Simulation summary

## TlBiCdTe3 (No. 164)
r2SCAN+rVV10 results
density: 7.18 g/cm³
cohesive energy: 2.66 eV/atom

## FeHfTe (No. 216)
PBE results
density: 10.80 g/cm³
energy above competing phases: 143 meV/atom
cohesive energy: 5.02 eV/atom

## Li2BeTeBr2 (No. 160)
r²SCAN results
density: 3.96 g/cm³
energy above competing phases: 36 meV/atom
cohesive energy: 3.26 eV/atom

## Rh2O3(II)-type Al2O3
r²SCAN results
density: 4.07 g/cm³
energy above competing phases: 101 meV/atom
cohesive energy: 6.35 eV/atom
lab value: Al2O3 (phase not stated): density 4 g/cm³ (fiber), cohesive energy 6.386 eV per atom (heats of formation)

## LiBH4S4 (Pc)
r²SCAN results
density: 1.61 g/cm³
energy above competing phases: -6 meV/atom
cohesive energy: 3.38 eV/atom

## MgWO4 (No. 74)
r²SCAN results
density: 5.83 g/cm³
cohesive energy: 6.03 eV/atom
lab value: MgWO4 (P2/c): density 6.89 g/cm³

## Sc6NiSbTe (No. 174)
PBE results
density: 4.86 g/cm³
energy above competing phases: 8 meV/atom
cohesive energy: 4.50 eV/atom
states at Fermi level: 1.38 per eV per atom

## CrTi2O5 (Pmma)
r2SCAN+U results
density: 4.35 g/cm³

## SrSO4 (Cmcm)
r2SCAN+rVV10 results
density: 3.56 g/cm³
energy above competing phases: 22 meV/atom
cohesive energy: 5.20 eV/atom
lab value: SrSO4 (celestite, Pnma): density 4 g/cm³ (specific gravity, rounded)

## BaReIr5P2 (P4/mmm)
r²SCAN results
density: 14.33 g/cm³
cohesive energy: 6.42 eV/atom
states at Fermi level: 0.37 per eV per atom

## LiN3 (No. 12)
r²SCAN results
density: 1.90 g/cm³
energy above competing phases: 52 meV/atom
cohesive energy: 4.15 eV/atom
lab value: density 1.83 g/cm³ (298 K)

## TiFeH4 (No. 166)
r²SCAN results
density: 4.47 g/cm³
cohesive energy: 3.29 eV/atom
states at Fermi level: 0.28 per eV per atom